| compound | space group | functional | remark | result |
|---|---|---|---|---|
| KMoOCl5 | C2/m, monoclinic | G0W0 with the Bethe-Salpeter equation (from r2SCAN) | - | energy of the lowest direct exciton by G0W0 and the Bethe-Salpeter equation 1.31 eV; binding energy of the lowest singlet exciton on G0W0's levels 1.33 eV |
| K2MgH4 | I4/mmm | G0W0 with the Bethe-Salpeter equation (from r2SCAN) | - | energy of the lowest direct exciton by G0W0 and the Bethe-Salpeter equation 5.69 eV; computed binding energy of the exciton that the optical gap counts 0.83 eV |
| cristobalite-like GeSe2 | I-42d | G0W0 with the Wannier-Mott model (from r2SCAN) | with the binding by the Wannier-Mott model | energy of the lowest direct exciton by G0W0 and the Bethe-Salpeter equation 2.96 eV |
| PbSi2O6 | P-31m, trigonal | G0W0 with the Bethe-Salpeter equation (from r2SCAN) | - | energy of the lowest direct exciton by G0W0 and the Bethe-Salpeter equation 3.24 eV; computed binding energy of the exciton that the optical gap counts 0.23 eV |
| KAcS2 | R-3m, rhombohedral | G0W0 with the Bethe-Salpeter equation (from r2SCAN) | - | energy of the lowest direct exciton by G0W0 and the Bethe-Salpeter equation 4.15 eV; computed binding energy of the exciton that the optical gap counts 0.49 eV |
| SrHg3Ti4O12 | P63/mcm, hexagonal | G0W0 with the Bethe-Salpeter equation (from r2SCAN) | - | energy of the lowest direct exciton by G0W0 and the Bethe-Salpeter equation 2.77 eV; computed binding energy of the exciton that the optical gap counts 0.48 eV |
| RhTa13O34 | P1, triclinic | G0W0 with the Bethe-Salpeter equation (from r2SCAN) | - | energy of the lowest direct exciton by G0W0 and the Bethe-Salpeter equation 1.89 eV; binding energy of the lowest singlet exciton on G0W0's levels 1.35 eV |
| cubic perovskite calcium titanium oxide | - | G0W0 with the Bethe-Salpeter equation (from r2SCAN) | - | energy of the lowest direct exciton by G0W0 and the Bethe-Salpeter equation 4.05 eV; computed binding energy of the exciton that the optical gap counts 0.20 eV |
| cubic BAs | F-43m | G0W0 with the Wannier-Mott model (from r2SCAN) | with the binding by the Wannier-Mott model | energy of the lowest direct exciton by G0W0 and the Bethe-Salpeter equation 4.27 eV |
| lutetia | Pbcn, orthorhombic | G0W0 with the Bethe-Salpeter equation (from r2SCAN) | - | energy of the lowest direct exciton by G0W0 and the Bethe-Salpeter equation 6.13 eV; computed binding energy of the exciton that the optical gap counts 0.34 eV |
| SnGeS2 | Pmn21, orthorhombic | G0W0 with the Wannier-Mott model (from r2SCAN) | with the binding by the Wannier-Mott model | energy of the lowest direct exciton by G0W0 and the Bethe-Salpeter equation 1.69 eV |
| LaAuO2 | R-3m, rhombohedral | G0W0 with the Bethe-Salpeter equation (from r2SCAN) | - | energy of the lowest direct exciton by G0W0 and the Bethe-Salpeter equation 3.82 eV; computed binding energy of the exciton that the optical gap counts 0.34 eV |
| Ag2ZnPtO4 | P-31m | G0W0 with the Bethe-Salpeter equation (from r2SCAN) | - | energy of the lowest direct exciton by G0W0 and the Bethe-Salpeter equation 1.36 eV; computed binding energy of the exciton that the optical gap counts 0.12 eV |
| VO2F | Pnma | G0W0 with the Bethe-Salpeter equation (from r2SCAN) | - | energy of the lowest direct exciton by G0W0 and the Bethe-Salpeter equation 3.22 eV; binding energy of the lowest singlet exciton on G0W0's levels 1.49 eV |